r²SCAN+rVV10 predicts that the LuRh2(110) [Fd-3m]/BN(110) [F-43m] interface (remark: this method failed a lab check: work of separation) has a work of separation of 2.08 J/m².

r²SCAN+rVV10 gives Fdd2 Ag2O3(010) on I-4 Cu2ZnSnS4(001) a work of separation of 2.16 J/m², a shortest distance across of 1.59 Å and an interface dipole of 2.00 eV.

r²SCAN+rVV10 predicts that Zr-terminated orthorhombic perovskite-structured SrZrO3(010) with a TiN(001) overlayer (remark: this method failed a lab check: a work of adhesion's change between two substrates) has a work of separation of 2.43 J/m² and a work of adhesion (at most twice the metal's surface energy) of 2.43 J/m².

r²SCAN+rVV10 gives the OsSi(100) [P2_13]/CaO(100) [Fm-3m] interface a work of separation of 1.69 J/m², a shortest distance across of 1.96 Å and an interface dipole of 3.40 eV.

r²SCAN+rVV10 predicts that the InN(0001)B [P6_3mc]/ZnAl2S4(111) [Fd-3m] interface, coincidence cell 2 has a work of separation of 2.17 J/m², a shortest distance across of 1.96 Å and an interface dipole of -0.345 eV.

r²SCAN+rVV10 gives the Rb2ZnCl4(010) [Pnma]/Sr3BiN(110) [Pm-3m] interface a work of separation of 0.399 J/m², a shortest distance across of 2.99 Å and an interface dipole of 0.757 eV.

r²SCAN+rVV10 gives the Al(100) [Fm-3m]/Y3Ge5(001) [Fdd2] interface a work of separation of 2.14 J/m², a shortest distance across of 2.62 Å and a contact potential of 0.0297 eV.

r²SCAN+rVV10 gives the RuP2(010) [Pnnm]/Ba2ZnO3(010) [C2/c] interface, coincidence cell 3 a work of separation of 0.489 J/m², a shortest distance across of 3.33 Å and an interface dipole of 2.31 eV.

r²SCAN+rVV10 predicts that the Y2BiO2(001) [I4/mmm]/Pb2ZrTiO6(100) [I4mm] [perovskite (110)] interface (remark: this method failed a lab check: work of separation) has a work of separation of 2.16 J/m².

r²SCAN+rVV10 predicts that the Ta2Si(211) [I4/mcm]/YPd3(111) [Pm-3m] interface, coincidence cell 3 has a work of separation of 3.57 J/m², a shortest distance across of 2.30 Å and a contact potential of 0.279 eV.

r²SCAN+rVV10 gives the HgCdO2(11-1) [C2/m]/SrF2(110) [Fm-3m] interface a work of separation of 0.537 J/m², a shortest distance across of 2.48 Å and an interface dipole of 0.554 eV.

r²SCAN+rVV10 predicts that Im-3m Ta(110) on Pnma LaGaO3(100) (remark: this method failed a lab check: work of separation) has a work of separation of 2.86 J/m².

r²SCAN+rVV10 predicts that Fm-3m Pb(110) on Pmn21 AgCd2GaS4(100) (remark: this method failed a lab check: work of separation) has a work of separation of 0.462 J/m².

r²SCAN+rVV10 gives the CaZrO3(001) [Pnma]/AlGaAs2(100) [P-4m2] [zincblende (110)] interface a work of separation of 1.87 J/m², a shortest distance across of 1.77 Å and an interface dipole of -1.71 eV.

r²SCAN+rVV10 gives the ZrGe(001) [Pnma]/Al(110) [Fm-3m] interface a work of separation of 1.88 J/m², a shortest distance across of 2.39 Å and a contact potential of -0.379 eV.

r²SCAN+rVV10 predicts that the Na2Se(110) [Fm-3m]/CuGaS2(101) [I-42d] interface has a work of separation of 0.688 J/m², a shortest distance across of 2.34 Å and an interface dipole of -1.45 eV.

r²SCAN+rVV10 gives the AcOCl(001) [P4/nmm]/SrZrO3(100) [Pm-3m] interface a work of separation of 0.663 J/m², a shortest distance across of 2.82 Å and an interface dipole of 1.23 eV.

r²SCAN+rVV10 predicts that the SrGa4(101) [I4/mmm]/BaPdS2(010) [Cmcm] interface (remark: this method failed a lab check: work of separation) has a work of separation of 1.08 J/m².

r²SCAN+rVV10 predicts that P63/mmc VP(10-10) on P-6m2 MoP(10-10) has a work of separation of 2.78 J/m², a shortest distance across of 2.44 Å and a contact potential of -0.542 eV.

r²SCAN+rVV10 predicts that the IrAs3(110) [Im-3]/AlSb(110) [F-43m] interface has a work of separation of 1.69 J/m², a shortest distance across of 2.51 Å and an interface dipole of -0.209 eV.

r²SCAN+rVV10 predicts that the TmTl(110) [Pm-3m]/In2O3(110) [Ia-3] interface (remark: this method failed a lab check: work of separation) has a work of separation of 3.11 J/m².

r²SCAN+rVV10 predicts that P42/mnm MgF2(101) on C2/c CaAl4O7(100) has a work of separation of 0.940 J/m², a shortest distance across of 1.85 Å and an interface dipole of 1.44 eV.

r²SCAN+rVV10 predicts that rock salt-structured MgO(001) with a CuAu(101) overlayer (remark: this method failed a lab check: a work of adhesion's change between two substrates) has a work of separation of 0.710 J/m², a work of adhesion (at most twice the metal's surface energy) of 0.715 J/m² and a contact angle of 119 degrees.

r²SCAN+rVV10 gives the Co2MnSi(111) [Fm-3m]/Cu(111) [Fm-3m] interface a work of separation of 3.53 J/m², a shortest distance across of 2.28 Å and a contact potential of -1.17 eV.

r²SCAN+rVV10 predicts that the ZrSe3(001) [P2_1/m]/BiVO4(010) [C2/c] interface has a work of separation of 0.343 J/m², a shortest distance across of 3.11 Å and an interface dipole of -0.459 eV.

r²SCAN+rVV10 predicts that Fm-3m Ag(100) on Pm-3m Na3OCl(100) (remark: this method failed a lab check: work of separation) has a work of separation of 0.841 J/m².

r²SCAN+rVV10 predicts that the ZnSiAs2(100) [I-42d]/Si(110) [Fd-3m] interface, coincidence cell 3 has a work of separation of 1.56 J/m², a shortest distance across of 2.32 Å and an interface dipole of -0.304 eV.

r²SCAN+rVV10 gives the ThOTe(001) [P4/nmm]/RbF(100) [Fm-3m] interface a work of separation of 0.205 J/m², a shortest distance across of 3.60 Å and an interface dipole of 0.446 eV.

r²SCAN+rVV10 gives Fm-3m BaS(100) on R-3m BaGeF6(10-10) a work of separation of 0.268 J/m², a shortest distance across of 2.83 Å and an interface dipole of -0.297 eV.

r²SCAN+rVV10 gives the K2Pt(111) [Fm-3m]/CuGaS2(103) [I-42d] interface, coincidence cell 2 a work of separation of 1.00 J/m², a shortest distance across of 2.35 Å and an interface dipole of -2.73 eV.

r²SCAN+rVV10 predicts that the AlSb(110) [F-43m]/Ca4Sb2O(001) [I4/mmm] interface has a work of separation of 0.413 J/m², a shortest distance across of 2.87 Å and an interface dipole of 1.05 eV.

r²SCAN+rVV10 predicts that the CuAl(001) [C2/m]/Ar(110) [Fm-3m] interface (remark: this method failed a lab check: work of separation) has a work of separation of 0.112 J/m².